Ni3Cu2Ge (Cmmm) was studied in PBEsol, where its frequency of the lowest Γ-point optical mode (negative values denote imaginary frequencies) equals 135.1 cm^-1. Within LDA+U, BaMo2O4 (I41/amd) (on the lattice of CaMo2O4) is found to have a net magnetization of 0.00 μB/atom. Within HSE06, Ga₄NPAs₂ (Pm) is found to have a ΔEf of -0.31 eV atom⁻¹. Within PBEsol+SOC, Be₅CdS₄Te₂ (P3m1) (remark: doubtful: it includes the strain energy of another functional's geometry) is found to have a ΔEf of -0.63 eV atom⁻¹. LiSiNO (R3m) was studied in TASK (remark: doubtful), where its orientationally averaged effective hole mass (harmonic average) equals 2.050 mₑ. Sn₂LaKO₆ (C2/m) was studied in r2SCAN, where its volume per atom equals 18.7 Å³/atom. Within PBEsol, AlGaSrSe₄ (P4/nbm) (remark: without LO-TO splitting) is found to have a highest-frequency Γ mode without LO–TO splitting of 394 cm^-1. NbMo2 (Fd-3m) was studied in LDA, where its volume per atom equals 16.5 Å³/atom. Zr2V3Al (R-3m) was studied in RPA@r2SCAN, where its ΔEf equals -0.13 eV atom⁻¹. Within WC, AlCdInSc (Pmmm) (remark: doubtful: it includes the strain energy of another functional's geometry) is found to have a ΔEf of -0.36 eV atom⁻¹. CsRbAgSb (Ama2) (+1.5% biaxial strain in the (001) plane) was studied in r2SCAN (remark: without LO-TO splitting), where its highest-frequency Γ mode without LO–TO splitting equals 181 cm^-1. TiBa₂LiO₆ (Fm-3m) (same cell size and shape as LiBa₂RuO₆) was studied in SOGGA (remark: doubtful: a missing or small moment may come from starting with too little spin, or none), where its net magnetization equals 0.00 μB/atom. KNa₂PS₄ (I-42m) was studied in SG4, where its frequency of the lowest Γ-point optical mode (negative values denote imaginary frequencies) equals 63.24 cm^-1, its average electronic part of the relative permittivity equals 3.652, its direction-averaged n(0) equals 1.911 and its double refraction (ne − no) equals 0.001. Within PBEsol, GaNbO4 (I-4) is found to have a G_VRH of 16.63 GPa, a Young's modulus (Voigt–Reuss–Hill average) of 45.18 GPa, an energy per atom referenced to the C2/m structure of 110.6 meV per atom, a Voigt-Reuss-Hill Poisson ratio ν_VRH of 0.359 and a polycrystalline longitudinal sound velocity of 5.480 km s⁻¹. NiBaAs₂ (Cmcm) was studied in SevenNet-l3i5 (machine-learned potential), where its frequency of the lowest Γ-point optical mode (negative values denote imaginary frequencies) equals 43.50 cm^-1. Within optB86b-vdW, WPtRh (I4mm) is found to have a volume per atom of 15.0 Å³/atom. Ti5In (P2/m) was studied in HSE06, where its electronic density of states near the Fermi level (within about 0.4 eV) equals 0.866 states/eV per atom. WTlLu₅O₁₂ (P1) was studied in HSE12+SOC, where its calculated lowest direct bandgap equals 4.536 eV. YNbO4 (C2/m) was studied in HSE06 (remark: doubtful: two programs disagree under PBEsol), where its minimum pair distance r_min around Nb sites equals 1.799 angstrom. ZnPtZr (Cmcm) was studied in HSE03, where its frequency of the lowest Γ-point optical mode (negative values denote imaginary frequencies) equals 69.17 cm^-1. Within r2SCAN, In4Pd4BiSb3 (P-43m) is found to have a density ρ of 8.758 g cm⁻³, an average nearest-neighbor distance ⟨dNN⟩ of 2.799 angstrom, a cell length a of 6.516 angstrom and an average Pd-site bond length (8 nearest neighbors) of 2.822 angstrom. Within r2SCAN+SOC, CuNiO2 (C2/m) (+1% biaxial strain in the (001) plane) (remark: doubtful) is found to have a largest local spin magnetic moment μ_spin of 1.534 μB and a maximum on-site orbital magnetic moment (absolute value) of 0.076 μB. Within LAK, Cd₂Si₂PSb₃ (C2) is found to have a me* of 0.13 mₑ. Ga₂CS (I-42d) was studied in r2SCAN, where its volume per atom equals 15.8 Å³/atom. Within PET-OMAD-S (machine-learned potential), CuAg₂SbTe₄ (I-42m) (+2% [100] uniaxial strain) (remark: without LO-TO splitting) is found to have a highest-frequency Γ mode without LO–TO splitting of 174 cm^-1. Within PBEsol, Ca₄GeTe₅ (I4) is found to have an orientationally averaged effective hole mass (harmonic average) of 0.736 mₑ, a G_VRH of 25.12 GPa, a Young's modulus (Voigt–Reuss–Hill average) of 62.40 GPa, an elastic tensor component C11 of 91.62 GPa and an elastic tensor component C12 of 21.55 GPa. Nb₂TiPtS₈ (P3m1) ((0001) biaxial strain, ε = +1.2%) was studied in GFN1-xTB (tight binding) (remark: doubtful: it relaxed to a cell whose proportions differ from the given one's by over 8%), where its volume per atom equals 16.4 Å³/atom. 4H-GeC was studied in LDA, where its volume per atom equals 11.7 Å³/atom. Within PBEsol, HfIrPtAu (Pmmm) (remark: without LO-TO splitting) is found to have a highest-frequency Γ mode without LO–TO splitting of 173 cm^-1. Within r2SCANh, Al₄N₂PAs (I-4) is found to have a calculated energy gap of 2.11 eV. Within PET-OMat-S (machine-learned potential), Zr₂Sc₈CdMg (I4/mmm) ((110) biaxial strain, ε = -0.8%) is found to have a frequency of the lowest Γ-point optical mode (negative values denote imaginary frequencies) of 67.50 cm^-1. AlWO₄ (Cmmm) (-4.5% strain along [001], no Poisson relaxation) was studied in r2SCAN (remark: without LO-TO splitting), where its highest-frequency Γ mode without LO–TO splitting equals 933 cm^-1.